Simulation summary

According to ωB97M-V/SMD//B3LYP-D4 with 12 explicit outer waters plus a DLPNO-CCSD(T) correction found without them, the aqueous equilibrium [Co(OH)(H2O)5]²⁺ ⇌ [Co(OH)2(H2O)4]⁺ + H⁺ (remark: the same calculation in ωB97M-V/SMD missed its lab check; the method's mean absolute error on like measurements is 1.9 log units; a large T1 diagnostic) has a −log₁₀ Ka (T = 25 °C) of 5.5.